First-principles data

Q: What does PBEsol give for ScRh4 (I4/m) (remark: without LO-TO splitting)?
A: The top zone-centre optical mode is 241 cm-1.

Q: What does r2SCAN give for BaRuO4 (I41/a) (remark: not the ground state)?
A: The volume is 17 Å³ per atom.

Task: estimate the r2SCAN result for a (110)-oriented surface of TiVCoAl (F-43m) (10.5 Å thick film).
Answer: maximum local spin moment 2.370 μB

Q: What does PBEsol give for the (100) surface of InPS2Se2 (C2) (14.7 Å film)?
A: The mean NN distance is 2.183 Å, the film thickness measured between the outermost atomic centers is 14.36 Å and the minimum distance between any two atoms is 2.040 Å.

Task: estimate the PBEsol result for a (010)-oriented surface of TiAl2 (Pmmn) (3.7 Å thick film).
Answer: work function Φ 3.8 eV

Q: What does HSE12s give for the (010) surface of Rb2Na3Br5 (C2/m) (8.9 Å film)?
A: The calculated smallest direct gap is 4.657 eV.

Task: estimate the PBEsol result for a (100)-oriented surface of VPd2NiGe2 (P21/m) (18.6 Å thick film).
Answer: work function Φ 4.7 eV

Task: estimate the SCAN+rVV10 result for CeNbO4 (C2/c).
Answer: density of states within about 0.4 eV of the Fermi energy 0.745 states/eV per atom, degree of spin polarisation around EF 90.89 % and maximum local spin moment 0.769 μB

Task: estimate the r2SCAN result for Au substituting for Ni in RhNiP (P4/nmm) (1 in 8).
Answer: ΔE_sub 3.0 eV

Q: What does LDA give for a (010)-oriented surface of ZrO2 (C2/m) (16.3 Å thick film) (remark: doubtful: it includes the strain energy of another functional's geometry)?
A: The surface energy per unit area is 1.5 J m-2.
Measurements on ZrO2 (monoclinic, P21/c) find a mean surface energy of 1.9 J/m² (surface enthalpy, derived from calorimetric data).

Task: estimate the HISS result for a (001)-oriented surface of Pd6Al5 (Immm) (12.9 Å thick film) (remark: doubtful: it includes the strain energy of another functional's geometry).
Answer: surface energy per unit area 1.4 J m-2

Task: estimate the r2SCAN result for a (10-11)-oriented surface of Sc4Pt2Ag (R-3m) (11.8 Å thick film) (remark: doubtful: it includes the strain energy of another functional's geometry).
Answer: surface energy per unit area 1.5 J m-2

Task: estimate the PBEsol result for a neutral Al-on-Ag antisite (next to 2 Ag, 6 Al and 4 Co) in Co3Ag2Al3 (C2) (32-atom cell, from the pure elements).
Answer: formation energy E_f -0.5 eV

Q: What does rMS-RPBEl give for a (110)-oriented surface of CaMgAuIn (C2/m) (12.4 Å thick film)?
A: The density of states within about 0.2 eV of the Fermi energy is 0.534 states/eV per atom.

Task: estimate the HSE12s result for VAgAl2 (P4/mmm).
Answer: calculated Eg 0.0 eV

Task: estimate the HISS result for the neutral Zn vacancy (V_Zn) in TiCoNiZn (F-43m) (supercell size: 32 atoms).
Answer: density of states within about 0.4 eV of the Fermi energy 0.521 states/eV per atom

Task: estimate the r2SCAN result for the neutral Ga vacancy (V_Ga) (site 3 of 4) in YCu4Ga8 (C2/m) (supercell size: 26 atoms).
Answer: mean radial shift ⟨Δr⟩ of the defect's first neighbours (negative if inward) -0.127 Å and largest atomic shift in the host crystal 0.355 Å

Q: What does PBEsol give for a (11-20)-oriented surface of SnGe3 (R3m) (hydrogen-terminated film, 4.2 Å thick)?
A: The surface formation energy with respect to the bulk and H2 molecules is 0.350 J m-2.

Q: What does r2SCAN give for Mg2RuPt9 (P4/mmm)?
A: The lattice parameter a is 3.915 Å and the c lattice constant is 11.79 Å.

Task: estimate the rev-vdW-DF2 result for Sr4HgPb2 (R-3m) (remark: doubtful: it includes the strain energy of another functional's geometry).
Answer: E_form -0.6 eV per atom

Task: estimate the r2SCAN result for C replacing B (C_B) in Mo5B2P (Fmmm) (substituted fraction x = 1/8).
Answer: lattice parameter a 8.486 Å, b lattice parameter 8.432 Å, c lattice constant 11.02 Å, avg. dopant–NN distance 2.295 Å and relative change in volume per atom -0.363 %

Task: estimate the SCAN result for Fe replacing Ti (Fe_Ti) in TiPtS4 (P-3m1) (substituted fraction x = 1/4) (remark: doubtful: it includes the strain energy of another functional's geometry).
Answer: ΔE_sub 4.3 eV

Q: What does r2SCAN give for Hf3TiV6Mo4 (Cm)?
A: The crystallographic density Dx is 9.561 g cm⁻³, the mean NN distance is 2.623 Å, the lattice parameter a is 13.18 Å, the b lattice parameter is 4.435 Å, the c lattice constant is 7.712 Å and the β (conventional cell) is 101.2 degrees.

Q: What does SOGGA give for a (100)-oriented surface of Ta4AlSi (I422) (12.4 Å thick film) (remark: doubtful: it includes the strain energy of another functional's geometry)?
A: The surface energy per unit area is 3.2 J m-2.